Simulation summary

* reaction Ru(tmm)(CO)3* → Ru(CH2C(CH)CH2)(CO)3* + H* on Ru(10-15) precovered with 11.8 H per nm², 1.69 nm² cell, tmm: trimethylenemethane: optB88-vdW//rev-vdW-DF2 (remark: the same calculation in rev-vdW-DF2 missed its lab check on clean surfaces' barriers) energy of the transition state relative to the gas-phase reactant -1.92 eV, energy of the transition state less that on the clean surface, both relative to the gas 1.83 eV
* surface reaction Si2H6(ads) → 2 SiH3(ads) on Mo(321) with N(CH3)2 preadsorbed at a coverage of 3.6 nm⁻², simulation cell of 1.11 nm² in the surface plane: rev-vdW-DF2 (remark: this method missed its lab check on clean surfaces' barriers; the layer rearranges into a higher form than its reference, and a lower one may exist; getting through the layer probably has a higher barrier; only an estimate, as no saddle converged; the top lies below the separated reactants or products) energy of the transition state relative to the gas-phase reactant -0.31 eV
* the reaction O2* → 2 O* on Rh(111) precovered with 3.0 PF3 per nm², 1.01 nm² cell: optB88-vdW//rev-vdW-DF2 (remark: the same calculation in rev-vdW-DF2 missed its lab check on clean surfaces' barriers; any barrier to entering the layer is left out) energy of the transition state relative to the gas-phase reactant -1.66 eV
* conversion of surface-bound CH3CH(CH3)OH to surface-bound CH3CH(CH3)O and one H adatom on Ir(111) with acac preadsorbed at an areal density of 3.1 nm⁻², 1.61 nm² cell, acac: acetylacetonate: RPBE//rev-vdW-DF2 (remark: the layer has a lower arrangement that the search missed; the search may have missed a lower arrangement of the layer) energy of the transition state relative to the gas-phase reactant 2.54 eV